First-principles data

W3MoSe8 [P-6m2] by r2SCAN+rVV10 -> mean atomic volume 21 Å^3/atom
rhombohedral Li₂TaNbO₆ [R3̄] by PBE+U -> me* 0.61 mₑ